DFT-HSE06 run on rutile MoO2 (110) surface in P42/mnm, #136, 10.4 Å film finished: density of states within about 0.2 eV of the Fermi level = 0.313 states/eV per atom
DFT-HSE06 run on YRuSi in P4/nmm, (100) surface, 6.2 Å film finished: work function = 3.8 eV
PBEsol+DMFT run on CrSCl in Pmmn, #59, neutral sulfur interstitial (S_{i}), 24-atom cell finished: largest lasting moment of a d shell in the paramagnet = 3.134 μB, largest instantaneous moment of a d shell = 3.330 μB
MACE-MPA-0+D3(BJ) (machine-learned potential) run on Mg2Sn2GeO8 in C2, #5 finished: shear modulus (Hill average) = 54.57 GPa, Young's modulus (Hill average) = 143.4 GPa, highest zone-centre vibration of the computed cell = 667.8 cm⁻¹, energy of mixing from Mg2Ge3O8 and Mg2Sn3O8 in the C2/m structure = 18.88 meV/atom, Poisson's ratio (Hill average) = 0.314, longitudinal speed of sound in a polycrystal = 6.213 km/s
DFT-HSE06 run on Cu3Sn in P63/mmc, Na substituting for Sn, 1 in 6 finished: density of states within about 0.4 eV of the Fermi level = 0.210 states/eV per atom
DFT-r2SCAN run on intermetallic Au4Zn3In in P4/mmm, #123, neutral zinc vacancy defect (Vac_{Zn}) (site 2 of 3), 32-atom cell finished: mean outward shift of the defect site's first shell of neighbours = -0.104 Å, largest shift of a host atom = 0.108 Å
DFT-HSE06 run on Ba2SiS4 in P21/m, #11 finished: computed widest gap near the Fermi level = 4.167 eV, computed gap between filled and empty levels = 4.167 eV
DFT-r2SCAN run on Ta2NbIn2Se6 in R32, (10-11) surface, 5.1 Å film finished: mean distance to the nearest neighbour = 2.606 Å, distance between the film's outermost nuclei = 4.960 Å, shortest distance between two atoms = 2.497 Å
DFT-HSE06 run on tantalum niobium chromium nitride Ta2Nb2CrN5 in I4mm, #107, (110) facet, 6.5 Å film (remark: not the ground state) finished: largest spin moment on one atom = 3.134 μB
DFT (LDA) run on intermetallic La2InGa in P4/mmm, #123 finished: computed band gap = 0.0 eV
DFT-r2SCAN run on rubidium molybdenum arsenide Rb2Mo3As3 in P-6m2, #187, neutral molybdenum vacancy defect (Vac_{Mo}) (site 2 of 2), 32-atom cell finished: mean outward shift of the defect site's first shell of neighbours = -0.072 Å, largest shift of a host atom = 0.387 Å
WC run on potassium manganese vanadium fluoride KMnVF6 in P312, #149, (11-20) facet, 5.5 Å film finished: net moment = 0.8 μB per atom